First-principles data

## Cd3Zn2Te5 (R3m), +1.5% uniaxial strain along [11-20]
PBEsol results
remark: without LO-TO splitting
maximum zone-center phonon frequency (no LO-TO splitting): 185 cm-1

## Ag2ZnSiS2Se2 (C2, #5)
MACE-MPA-0 (machine-learned potential) results
remark: without LO-TO splitting
maximum zone-center phonon frequency (no LO-TO splitting): 449 cm-1

## Be2Hg4TeSe5 (Cm, #8)
PET-OMAD-S+D3(BJ) (machine-learned potential) results
remark: without LO-TO splitting
maximum zone-center phonon frequency (no LO-TO splitting): 515 cm-1

## HfRuIrGa (F-43m, #216)
PET-OMAD-S (machine-learned potential) results
remark: without LO-TO splitting
maximum zone-center phonon frequency (no LO-TO splitting): 202 cm-1

## MnNiP4 (P2/m, #10)
r2SCAN results
remark: without LO-TO splitting
maximum zone-center phonon frequency (no LO-TO splitting): 487 cm-1

## BiAsSe (C2/m, #12), at 1 GPa
BEEF-vdW results
remark: without LO-TO splitting
maximum zone-center phonon frequency (no LO-TO splitting): 213 cm-1

## SrPbF6 (R-3)
HSE06 results
remark: without LO-TO splitting
maximum zone-center phonon frequency (no LO-TO splitting): 574 cm-1

## In3P2As (Imm2, #44)
PBEsol results
remark: without LO-TO splitting
maximum zone-center phonon frequency (no LO-TO splitting): 322 cm-1

## KAlSe2 (C2, #5)
r2SCAN results
remark: without LO-TO splitting
maximum zone-center phonon frequency (no LO-TO splitting): 450 cm-1

## Hf2Pb (I4/mcm)
PBEsol results
remark: without LO-TO splitting
maximum zone-center phonon frequency (no LO-TO splitting): 209 cm-1

## antiperovskite La3AlN (Pm-3m)
r2SCAN results
remark: without LO-TO splitting
maximum zone-center phonon frequency (no LO-TO splitting): 303 cm-1

## CaPd2AgZn2 (P-3m1, #164)
PBEsol results
remark: without LO-TO splitting
maximum zone-center phonon frequency (no LO-TO splitting): 208 cm-1